Simulation summary

crystal	system	functional	remark	quadrupole coupling C_Q of ²H [MHz]	field-gradient asymmetry η
amorphous InGaZnO4 of low density (4.75 g/cm³)	H atom (of a hydroxyl; nearest O at 0.971 and 2.58 Å; its O has Zn at 2.08 Å (which has 4 O), Zn at 2.13 Å (4 O), In at 2.17 Å (5 O)) at interstitial H (charge -1; as a hydroxyl; nearest metals Zn at 2.5 Å, In at 2.6 Å, Zn at 2.6 Å, In at 3.0 Å and Zn at 3.0 Å)	r2SCAN meta-GGA	such values missed their lab check, which had only other elements; a learned potential made the glass; it may ionize in a larger cell; metals trap two of the electrons, and in HSE06 such forms are almost never as stable as charge +1	0.285	0.04